We ran DD-PBE0 on HSE06 geometries on the complex formed by an Al vacancy defect and Y replacing Al in alpha-aluminum oxide (R-3c) (charge 0, spin 1/2, about C1 symmetry, nucleus: Al with 6 O at 1.83 to 1.98 Å, 1.98 Å from the atom with the most spin) (remark: a lower, rearranged state exists) and found that its aluminum-27 nuclear quadrupole coupling eQV_zz/h is 5.66 MHz and its spin-up minus spin-down electron count in the atom's Voronoi cell is -0.006 electrons.
We ran r²SCAN on HSE06 geometries on Li on Al's site next to Mg on Al's site in wurtzite AlN (P63mc) (charge -1, spin 1, about Cs symmetry, nucleus: Al with 4 N at 1.84 to 1.90 Å, 3.87 Å from the atom with the most spin, mean of 2 alike) and found that its aluminum-27 nuclear quadrupole coupling eQV_zz/h is 5.05 MHz and its spin-up minus spin-down electron count in the atom's Voronoi cell is -0.004 electrons.